Computed values

* initially bare bixbyite-type In₂O₃(111) after O → 2 Cl exchange at 0.6 O sites per nm², reaction O(surface) + Cl2(g) → 2 Cl(surface) + 1/2 O2(g), 1.78 nm² cell: RPBE//r2SCAN+rVV10 (remark: not checked against measurements) average reaction energy from zero to this coverage -1.67 eV
* amorphous Al₂O₃ with 7.2 OH/nm², reaction C2H2N3* + H2 → triazole + H* at a full inhibitor layer of 1,2,4-triazole (bound by triazole + OH* → C2H2N3* + H2O; 2.7 per nm²), 1.11 nm² cell: optB88-vdW//r2SCAN+rVV10 (remark: r2SCAN+rVV10 missed its lab check on layers' densities and losses; one patch of a glass that a learned potential made; the slab has a lower form) ΔE‡ (from the adsorbed state) 2.69 eV, transition-state level, with the zero of energy at the separated reactants 2.62 eV, ΔE_rxn (separated reactants → adsorbed products) 1.83 eV, ΔE, separated reactants → separated products 2.73 eV, by-product desorption energy 0.90 eV
* aqueous conversion of [Mn(C3H4N2)(H2O)5]²⁺ (octahedral, sextet, ligand bound by 1 ring N, protonated at ring N) to [Mn(C3H4N2)(H2O)4]²⁺ (trigonal bipyramidal, sextet, ligand bound by 1 ring N, protonated at ring N), balanced by liquid water; ligand, in any protonation state: imidazole: PBE0-D3(BJ)/SMD//B3LYP-D4 with no outer waters (remark: not checked against measurements) standard-state Gibbs free energy change (25 °C) 6.8 kJ mol⁻¹
* clean (110) facet of W, HfCl4 adsorbed on a full inhibitor layer of 1,2-ethanedithiol (bound by ethanedithiol → C2H4* + 2 S* + H2; 2.0 per nm²), 1.48 nm² cell: transition-state theory on optB88-vdW//r2SCAN+rVV10 (remark: not checked against measurements; the inhibitors move aside, over an unknown barrier; with estimated vibrations) Arrhenius activation energy of molecular desorption at 250 °C 0.98 eV, base-10 logarithm of the rate constant for desorption of the intact molecule in s⁻¹ at 150 °C 6.6, base-10 logarithm of the rate constant for desorption of the intact molecule in s⁻¹ at 250 °C 8.8, base-10 logarithm of the rate constant for desorption of the intact molecule in s⁻¹ at 350 °C 10.3
* InGaZnO₄ (space group P2/m), platinum dopant on a gallium site (Pt(Ga)), Ga and Zn ordered in rows, charge 0, spin 1/2, about Cs symmetry, nucleus: In with 6 O at 2.14 to 2.23 Å, 3.64 Å from the atom with the most spin, mean of 2 alike: PBEsol on HSE06 geometries (remark: the isotropic part lacks core polarization) A_iso(¹¹⁵In) -7.65 MHz, ¹¹⁵In dipolar hyperfine coupling T (A∥ = A_iso + 2T) 0.32 MHz
* the gas-phase dissociative ionization e⁻ + InF2Br → InF2 + Br⁺ + 2 e⁻: PBE0-D3(BJ)//ωB97X-D3(BJ) (remark: not checked against measurements) 0 K thermochemical limit for the reaction 14.83 eV
* SiMe3Cl adsorbed on Mo(110), with half a layer of O in threefold hollows (2×1), coverage 0.89 per nm², reacted: split into SiC3H9 (on O) and Cl (on Mo), 1 Si-Cl bond opened: vdW-DF2 (remark: not checked against measurements; other products may be lower) adsorption energy of the reacted state relative to the gas-phase molecule (negative if exothermic) -1.46 eV
* silicon (100) surface in the 2×1 reconstruction with one chlorine atom bonded to each dimer atom, C atom (in C11H13Hf; bonded to H, 2 C and Hf; one of 10 alike) of reacted HfCp2Me2 (split into C11H13ClHf (with Cl from the slab, with no bond to the surface) and CH3 (on Si)), coverage 0.85 per nm²: HSE06 ΔSCF on r2SCAN+rVV10 geometries (remark: not checked against measurements; other products may be lower) core-level C 1s binding-energy shift (relative to C bonded to H, 2 C and Hf in gaseous HfCp2Me2) -0.43 eV
* Mg/O co-substituted wurtzite AlN (2.08% of cation sites Mg, 2.08% of anion sites O), stress-free, one quasi-random Al47MgN47O cell, single domain: HSE (remark: not checked against measurements) e33 1.55 C/m², e31 -0.61 C/m², e15 -0.33 C/m², effective thin-film piezoelectric coefficient e31,f -1.07 C/m²
* an O vacancy with added S near the interface of amorphous Al2O3 on amorphous InGaZnO4, 2.0 Å into the amorphous Al2O3 from interface 1: r²SCAN (remark: one site in one model; shallow levels aren't counted) lowest-formation-energy charge state with the Fermi level at the valence band edge of amorphous InGaZnO₄ 2 e, thermodynamically stable charge state for EF at the a-InGaZnO₄ CBM 0.00 e
* gas-phase electron-impact dissociative ionization PtI + e⁻ → I⁺ + Pt + 2e⁻: ωB97M-V//ωB97X-D3(BJ) (remark: not checked against measurements; includes a large, rough spin-orbit shift; a ground state's spin is unsure) 0 K thermochemical limit for the reaction 12.83 eV
* vacuum-separated ZrO₂ (010) slab containing 6 cation planes and constructed from the antipolar orthorhombic structure (space group Pbca), indexed on a 10.1 × 5.3 × 5.1 Å cell, at -1.5% biaxial strain, bare: one-shot HSE06 on r2SCAN+rVV10 orbitals and geometries (remark: not checked against measurements) surface energy γ (mean of both faces, relative to the equally strained crystal) 1.67 J/m2, relative energy (unstrained monoclinic P21/c bulk taken as zero) 504.6 meV per cation, relative energy of the identically strained bulk counterpart (unstrained monoclinic P21/c bulk taken as zero) 73.5 meV per cation
* 2H-MoTe₂ (space group P6₃/mmc), chlorine dopant on a tellurium site (Cl(Te)): HSE r_min(Cl–Mo), charge state q = 0 2.43 Å, off-center distance of the Cl dopant, charge state 0 0.26 Å
* O vacancy at the 180° domain wall on (010) in polar orthorhombic (Pca2₁) HfO₂, with the tetragonal pattern reversed and the polar layers in register, which is locally Pbca, charge +1, defect at (0.25, 0.25, 0.25) of the non-polar parent's cell, 4-fold O site, one defect per 53 Å² of wall: r2SCAN+rVV10 (remark: not checked against measurements; uncorrected for its images' field, which can attract the wall) defect–domain-wall binding energy (positive = attractive) -0.002 eV, absolute energy difference between the two domains 0.000 eV
* beta-Ga₂O₃, carbon dopant on an oxygen site (C(O)), threefold (two tetrahedral Ga neighbors) O site, neutral, C relaxed off the site, 1e20 defects/cm³: r2SCAN + T-matrix and Boltzmann transport (remark: this method missed its lab check; the longest shear waves are probably too slow) mode-averaged phonon-defect scattering rate at 1 THz with only the interatomic force constants (IFCs) perturbed 0.21 ns⁻¹
* gas-phase reaction of PtCl₂(CO)₂ with SiH₂Cl₂ giving the oxidative-addition product Pt(SiH₂Cl)Cl₃(CO)₂: ωB97M-V//ωB97X-D3(BJ) Eckart tunnelling correction κ for the highest-energy TS at 100 °C 1, Eckart tunnelling correction κ for the highest-energy TS at 200 °C 1, Eckart tunnelling correction κ for the highest-energy TS at 300 °C 1, Eckart tunnelling correction κ for the highest-energy TS at 400 °C 1
* bare NiAl(110), Cl atom (bonded to Al of the surface; one of 4 alike) of intact adsorbed SnCl4, coverage 1.08 per nm²: r2SCAN+rVV10 (remark: partly dissociated, with a bond stretched by over 18%; at best metastable, as a reacted form is lower) Cl–Al bond length to the surface 2.26 Å, height h above the top non-H atom of the adsorbate-free slab 2.4 Å
* LaRu₃Si₂ (space group P6/mmm), r2SCAN structure: r2SCAN + SOC + Boltzmann transport with a constant mean free path (remark: the same calculation in r2SCAN missed its lab check; the mean Hall coefficient's sign depends on the scattering that is assumed; so anisotropic that a polycrystal's value can lie far from the mean) ordinary RH at 295 K (H ∥ a, low-field limit, negative if electron-like) 2.10 ×10⁻¹⁰ m³/C, low-field ordinary Hall coeff. (295 K, B ∥ c, n-type negative) -17.5 ×10⁻¹⁰ m³/C, ordinary RH at 295 K (low-field limit, directional average, negative if electron-like) -4.43 ×10⁻¹⁰ m³/C
* neighbouring pair of S vacancies, one in the top and one in the bottom S sublayer, in free-standing monolayer 1T-PtS₂: HSE (remark: such sites, shapes and spins missed their lab check) net spin polarization N_↑ − N_↓ in the +2 charge state 0.0 Bohr magnetons, net spin polarization N_↑ − N_↓ in the +1 charge state 1 Bohr magnetons, net spin polarization N_↑ − N_↓ in the -1 charge state 1 Bohr magnetons
* aqueous-phase HF attack on a Ge(GeH₃)F₂–H cluster representing germanium with cleavage of the Ge–H bond, 3 further explicit waters, etchant at 1 mol/L, associative path: PBE0-D3(BJ)/SMD//B3LYP-D4 (remark: this method missed its lab check) G(reactant complex) − G(separated reactants) at 25 °C 26.1 kJ mol⁻¹, relative Gibbs energy of TS1 (Ge-F bond forming and H transfer, 25 °C, separated reactants taken as zero) 28.7 kJ mol⁻¹, Gibbs free energy of the intermediate (adduct) relative to the separated reactants at 25 °C 28.2 kJ mol⁻¹, ΔG(separated reactants → TS2) for Ge–H bond cleavage with transfer of H at 25 °C 109.8 kJ mol⁻¹, product-complex free energy at 25 °C, referenced to the free reactants 6.3 kJ mol⁻¹
* TiSi2 (space group Fddd), free-standing 0.41 nm thick (010) film, with a the shortest axis and c the longest, 6 atomic layers, both faces Si-terminated and cut 0.72 Å above the next Ti layer, 300 K, current along [100]: r²SCAN (remark: not checked against measurements; partly reconstructed from the ideal cut; very sensitive to the Fermi level) ballistic electrical conductance per unit transverse length 1.13 G₀/nm, ballistic conductance normalised to cross-sectional area 0.213 ×10¹⁵ S/m², ballistic conductance per unit area normalised by its bulk value 0.318, σ/σ_bulk (same constant τ) 0.101
* TiI₄ adsorbed on the clean Ir(111) surface, coverage 0.98 per nm², intact: rev-vdW-DF2 (remark: partly dissociated, with a bond stretched by over 18%; at best metastable, as a reacted form is lower in r2SCAN+rVV10) min. d(Ti–Ir), adsorbate Ti to surface Ir 2.31 Å
* NiSi (space group Pnma), cleavage on the (010) plane, MnP-type structure, axes b < a < c, cut between atomic planes 1.67 Å apart, with Ni and Si outermost on both sides: r²SCAN rigid-body separation energy E_sep at a crack opening of 1.4 Å 3.289 J/m2, rigid-body separation energy E_sep at a crack opening of 1.9 Å 3.834 J/m2, rigid-body separation energy E_sep at a crack opening of 2.6 Å 4.132 J/m2, rigid-body separation energy E_sep at a crack opening of 3.6 Å 4.244 J/m2, unrelaxed cleavage energy at full separation 4.284 J/m2
* gaseous TiF4(thf), name: tetrafluoro(tetrahydrofuran)titanium: ωB97M-V//ωB97X-D3(BJ) (remark: not checked against measurements) ionization energy without geometry relaxation 11.17 eV, IE_ad (cation made up of loosely associated fragments) 9.75 eV, vertical electron affinity 0.28 eV, adiabatic electron affinity EA_ad 1.33 eV, anion VDE 2.31 eV